{"compound": "Ga₅NAs₄", "space_group": "Imm2", "system": "(100) face, 5.8 Å film", "method": "HISS", "theoretical energy band gap [eV]": 1.4}